Simulation summary

According to r2SCAN+U, O₈P₂PbV (C2/m) has a distance between the nearest phosphorus and oxygen atoms of 1.51 Å, a distance between the nearest vanadium and oxygen atoms of 1.83 Å and a distance between the nearest lead and oxygen atoms of 2.61 Å.
At the r2SCAN+U level, Li3MnFeO6 (C2) shows a mean Bader charge on lithium atoms of 0.90 e, a mean Bader charge on manganese atoms of 1.99 e, a mean Bader charge on iron atoms of 1.98 e and a mean Bader charge on oxygen atoms of -1.11 e.
At the r²SCAN level, AlMg₃Ni₂ (Fd3̄m) shows a distance between the nearest nickel and aluminum atoms of 2.45 Å and a distance between the nearest magnesium and nickel atoms of 2.76 Å.
According to r²SCAN, AgNiZn₆ (P4/mmm) has an average QTAIM atomic volume of Ni of 13.2 Å³, an average QTAIM atomic volume of Ag of 17.5 Å³ and an average QTAIM atomic volume of Zn of 13.1 Å³.
According to r²SCAN, La₄Pd₃Sn (Pmm2) has a ρλ product along the least favorable axis of 62.2 ×10⁻¹⁶ Ω m².
According to r²SCAN, AuNd₂OP₂ (C2/m) has an αs (opaque sample) of 63 %, a visible light transmittance of a 10 nm film of 39 %, a spectral width of the hyperbolic regime of 0.00 eV and a mean interband ε″ (800–2500 nm) of 5.8.
At the r2SCAN+rVV10 level, Bi₃MgPd₄Sr₂ (P4̄m2) shows a N(EF) with SOC of 0.47 per eV per atom.
According to r²SCAN, Hf₃N₂Sn (P6₃/mmc) has a reflectance at 450 nm of 60 %, a reflectance at 550 nm of 62 %, a reflectance at 633 nm of 64 % and a reflectance at 650 nm of 65 %.